Interstitial N diffusion in platinum dialuminide [No. 225] (NH3 and H2 partial pressures of 1 bar each, dilute-solution approximation, compound formation neglected) was studied in r²SCAN+rVV10 + harmonic transition-state theory on rescaled r²SCAN geometries and vibrations (remark: not checked against measurements; a lower, broken-up form of the interstitial isn't counted), where its base-10 logarithm of the permeability in atoms per meter per second at 100 °C equals -7.2, its base-10 logarithm of the permeability in atoms per meter per second at 400 °C equals 6.8 and its base-10 logarithm of the permeability in atoms per meter per second at 800 °C equals 13.5.
Within PBEsol + harmonic transition-state theory on rescaled r²SCAN geometries and vibrations, interstitial C diffusion in ruthenium aluminide [No. 221] (CH4 and H2 partial pressures of 1 bar each, dilute-solution approximation, compound formation neglected) (remark: not checked against measurements) is found to have a base-10 logarithm of the permeability in atoms per meter per second at 100 °C of -23.9, a base-10 logarithm of the permeability in atoms per meter per second at 400 °C of -0.8 and a base-10 logarithm of the permeability in atoms per meter per second at 800 °C of 10.2.
Within r²SCAN + harmonic transition-state theory, S migration by the interstitial mechanism in RuSi [Pm-3m] (under 1 bar of S2, as if the solution stayed dilute and no compound formed) (remark: not checked against measurements; the small cell strains the interstitial, raising its energy; the small cell strains the saddle, raising its energy) is found to have a base-10 logarithm of the permeability in atoms per meter per second at 100 °C of -80.1, a base-10 logarithm of the permeability in atoms per meter per second at 400 °C of -36.6 and a base-10 logarithm of the permeability in atoms per meter per second at 800 °C of -16.4.
Within r²SCAN + harmonic transition-state theory, interstitial N diffusion in purple plague [No. 225] (NH3 and H2 partial pressures of 1 bar each, dilute-solution approximation, compound formation neglected) (remark: not checked against measurements) is found to have a base-10 logarithm of the permeability in atoms per meter per second at 100 °C of -8.7, a base-10 logarithm of the permeability in atoms per meter per second at 400 °C of 5.9 and a base-10 logarithm of the permeability in atoms per meter per second at 800 °C of 12.9.